First-principles data

Within r2SCAN on r2SCAN+rVV10 geometries, a Cl atom (bonded to Ti of the surface; one of 2 alike) of reacted GaCl3 (split into ClGa (on Ti) and 2 × Cl (on Ti)) on bare (100) face of TiN (coverage 0.86 per nm²) (remark: other products may be lower) is found to have a ground-state QTAIM charge of Cl of -0.71 e, a net Bader charge of the core-ionized chlorine atom, core-hole charge included of -0.04 e and a number of electrons gained by the adsorbate on core-hole formation from Bader analysis, which overestimates the charge transfer of 0.36.

A Cl atom (in BCl2; bonded to B, and to 3 Ta of the surface) of the adsorbed product of the step BCl3 → BCl2* + Cl* on bare Ta(110) (coverage 0.81 per nm²) was studied in r2SCAN on r2SCAN+rVV10 geometries (remark: the product may have lower forms), where its ground-state QTAIM charge of Cl equals -0.73 e, its net Bader charge of the core-ionized chlorine atom, core-hole charge included equals -0.20 e and its number of electrons gained by the adsorbate on core-hole formation from Bader analysis, which overestimates the charge transfer equals 0.62.

an extra Cl atom in amorphous Mo2C (in one cell, at the most stable site, with nearby atoms Mo 2.35, Mo 2.40, Mo 2.42, Mo 2.47, Mo 2.52 Å away) was studied in r²SCAN (remark: a most stable site has a host atom moved to another place, and a lower one may have been missed; a learned potential made the glass), where its Cl net atomic charge (Bader partitioning) equals -0.77 e, its Cl partial volume (approx.) equals 10.9 Å³ and its Δr_max over all host atoms (found for Mo) equals 1.69 Å.

Within r2SCAN on r2SCAN+rVV10 geometries, a Cl atom (in Cl4W; bonded to W, and to Pt of the surface) of the adsorbed product of the step WCl5 → WCl4* + Cl* on bare Pt(111) (coverage 0.94 per nm²) (remark: the program warned about the relaxation's electronic state; the product may have lower forms) is found to have a ground-state QTAIM charge of Cl of -0.41 e, a net Bader charge of the core-ionized chlorine atom, core-hole charge included of 0.02 e and a number of electrons gained by the adsorbate on core-hole formation from Bader analysis, which overestimates the charge transfer of 0.73.